MoNiAl2 (space group Fm-3m), +3% biaxial strain in the (001) plane, other dimensions held | DFT (r2SCAN) | average DOS within approximately ±0.2 eV of the Fermi level: 0.860 states/eV per atom | mean Fermi speed: 3.791 10⁵ m/s | orientationally averaged unscreened plasma frequency: 5.451 eV | ab-plane unscreened plasma frequency: 5.513 eV | intraband plasma frequency ω$_{p}$ (E ∥ c): 5.326 eV | ⟨ρλ⟩ (orientational average): 7.455 10⁻¹⁶ Ω m²
InAl3N3As (space group Pm) | rMS-RPBEl | average DOS within approximately ±0.2 eV of the Fermi level: 0.067 states/eV per atom
α-Sr$_{2}$VO$_{4}$, +2% biaxial strain in the (001) plane | r²SCAN+rVV10 | average DOS within approximately ±0.2 eV of the Fermi level: 0.396 states/eV per atom | spin polarisation of the electronic states near the Fermi level: 99.37 % | maximum site-projected spin moment: 0.996 Bohr magnetons
TaNb$_{2}$MoP$_{4}$ (space group P3m1, trigonal) | hybrid DFT (HSE06) | average DOS within approximately ±0.2 eV of the Fermi level: 0.266 states/eV per atom